Calculated properties

| Crystal | Space group | Case | Theory | Mean outward shift of the defect site's first shell of neighbours [Å] | Largest shift of a host atom [Å] |
|---|---|---|---|---|---|
| TaNbAsP | Imm2, #44 | neutral niobium vacancy defect, 36-atom cell | DFT (PBEsol) | -0.035 | 0.121 |
| intermetallic ThRhAl | P31m, #157 | neutral thorium vacancy defect, 27-atom cell | r2SCAN meta-GGA | -0.016 | 0.160 |
| SrSiN2 | P21/c | neutral Si vacancy, 32-atom cell | DFT (PBEsol) | 0.249 | 0.548 |
| GaAl3O6 | R3 | neutral Al vacancy (site 3 of 3), 70-atom cell | DFT (PBE) | 0.174 | 0.185 |
| intermetallic AuIn2 | P4/nmm, #129 | neutral indium vacancy defect (next to 5 Au and 8 In), 24-atom cell | DFT (PBE) | -0.125 | 0.350 |
| Cr6CdGe | Pm-3 | neutral Ge vacancy, 32-atom cell | DFT (PBEsol) | -0.101 | 0.102 |
| SbOBr3 | C2/m | neutral Br vacancy (site 3 of 3), 30-atom cell | rVV10 | -0.496 | 1.421 |
| MgSn2SSe2 | P-3m1, #164 | neutral sulfur vacancy defect, 24-atom cell | r2SCAN meta-GGA | -0.091 | 0.092 |